DFT results

Cs2SnI6 (Fm-3m) / N12 / calculated smallest direct gap 0.314 eV